Cu3NiO6 (P2/m) / r2SCAN / maximum magnetic moment on an individual atom 0.82 μ_B / magnetization 0.00 T / abs((N_↑ − N_↓)/(N_↑ + N_↓)) at EF 0.00 % / energy change from FM to the most stable non-FM ordering -9 meV per magnetic atom
thortveitite-type Cd2As2O7 / r2SCAN+rVV10, averaged at 300 K / ⟨mh*⟩ 1.65 mₑ
Cu2Se3 (C2/c, #15) / HSE06 / theoretical density 5.56 g/cc / decomposition energy (negative if stable) 9 meV/atom
Y2O2Se (P-3m1) / r2SCAN / atomic volume 17.3 Å³ per atom